DFT results

few-layer WSe₂ (5 layers, AbA CaC AcA CaC AbA stacking order), site letters run upward through the stack, cations lowercase and anions uppercase; HSE06 on r2SCAN+rVV10 geometries (remark: not checked against measurements); conduction band minimum relative to the vacuum above (at 0.53 of the way from Γ to K): -3.666 eV; share of the conduction band minimum on layer 1 from the bottom: 6 %; share of the conduction band minimum on layer 2 from the bottom: 25 %; share of the conduction band minimum on layer 3 from the bottom: 38 %; share of the conduction band minimum on layer 4 from the bottom: 25 %; share of the conduction band minimum on layer 5 from the bottom: 6 %